Simulation summary

crystal & space group & case & method & remark & result \\
\hline
Cd$_{2}$Zn$_{3}$S$_{3}$Se$_{2}$ & Imm2, #44 & - & WC & - & hole mass (harmonic mean over directions) 0.304 m_e \\
InAl$_{4}$GaSe$_{5}$S & Cm, #8 & - & r2SCAN+D3(BJ) & - & hole mass (harmonic mean over directions) 0.467 m_e; energy of mixing from InGa5Se5S and InAl5Se5S in the Cm structure -10.95 meV/atom \\
RbAlSe$_{2}$ & C2/c, #15 & - & GGA-PBEsol & - & hole mass (harmonic mean over directions) 1.087 m_e; shear modulus (Hill average) 7.77 GPa; Young's modulus (Hill average) 19.94 GPa; highest zone-centre vibration of the computed cell 435.2 cm⁻¹; median energy of the optical transitions 6.075 eV; Poisson's ratio (Hill average) 0.283 \\
ZnCd$_{4}$SeS$_{4}$ & P1, #1 & - & GGA-PBEsol & - & hole mass (harmonic mean over directions) 0.279 m_e; median energy of the optical transitions 5.377 eV; energy of mixing from ZnCd4Se5 and ZnCd4S5 in the I-4 structure 2.389 meV/atom \\
nickel chloride & P6$_{3}$mc, #186 & nanosheet, 1 layer & r2SCAN+rVV10 & - & hole mass (harmonic mean over directions) 0.818 m_e; largest spin moment on one atom 1.595 μB \\
sodium peroxide & P6$_{3}$/mmc, #194 & - & GGA-PBEsol & doubtful & hole mass (harmonic mean over directions) 1.948 m_e \\
monoclinic InAlGa₂P₃Sb & Pm, #6 & - & GGA-PBEsol & doubtful: the gap is so narrow that the bands may be inverted & hole mass (harmonic mean over directions) 0.129 m_e \\
YSeF & P4/nmm & - & r2SCAN+D3(BJ)-ATM & - & hole mass (harmonic mean over directions) 0.454 m_e \\
CdMg2O3 & Cmc21 & - & r²SCAN & doubtful & hole mass (harmonic mean over directions) 1.319 m_e \\
InSbS$_{3}$ & C2/m, #12 & - & r2SCAN+D3(BJ)-ATM & - & hole mass (harmonic mean over directions) 0.803 m_e \\
Sr$_{5}$Bi$_{2}$O$_{2}$ & P4/mmm, #123 & - & LDA & - & hole mass (harmonic mean over directions) 0.155 m_e; shear modulus (Hill average) 27.93 GPa; Young's modulus (Hill average) 71.65 GPa; elastic constant C11 85.17 GPa; elastic constant C12 59.89 GPa; elastic constant C13 26.93 GPa \\
Cu$_{2}$ZnSiO$_{4}$ & C2/m, #12 & - & r²SCAN & doubtful & hole mass (harmonic mean over directions) 2.158 m_e \\
InSbNb2O8 & C2 & - & GGA-PBEsol & - & hole mass (harmonic mean over directions) 1.181 m_e \\
GeSbTe & Pnna, #52 & nanosheet, 2 layers & HSE06+D3(BJ) & doubtful & hole mass (harmonic mean over directions) 0.693 m_e \\
YGaN$_{2}$ & P3m1, #156 & - & GGA-PBEsol & doubtful & hole mass (harmonic mean over directions) 1.654 m_e \\
CdBr2 & P63mc & sheet, 2 layers & r2SCAN+D4 & doubtful & hole mass (harmonic mean over directions) 0.999 m_e \\
CsBeCl3 & C2/m & - & r2SCAN+D3(BJ) & doubtful & hole mass (harmonic mean over directions) 4.466 m_e \\
Al4Te4BrClI2 & P1 & - & LDA & - & hole mass (harmonic mean over directions) 0.679 m_e \\
magnesium iodide & R-3m, #166 & - & LDA & - & hole mass (harmonic mean over directions) 0.551 m_e \\
Pb$_{2}$Sn$_{2}$S$_{3}$Te & Amm2, #38 & - & rVV10 & doubtful: the gap is so narrow that the bands may be inverted & hole mass (harmonic mean over directions) 0.127 m_e \\
Ga$_{3}$Al$_{2}$P$_{4}$Sb & Imm2, #44 & - & HSE & doubtful & hole mass (harmonic mean over directions) 0.380 m_e \\
BaSr$_{2}$Bi$_{2}$ & P-3m1, #164 & - & LDA & - & hole mass (harmonic mean over directions) 0.146 m_e; energy of mixing from Sr3Bi2 and Ba3Bi2 in the P-3m1 structure -8.470 meV/atom \\
Ga$_{2}$Al$_{8}$P$_{4}$Sb$_{5}$As & C2, #5 & - & r²SCAN & - & hole mass (harmonic mean over directions) 0.230 m_e; energy of mixing from GaAl4P2As3 and GaAl4P2Sb3 in the Imm2 structure 11.73 meV/atom \\
Lu4SO7 & Cm & - & r²SCAN & doubtful & hole mass (harmonic mean over directions) 2.540 m_e \\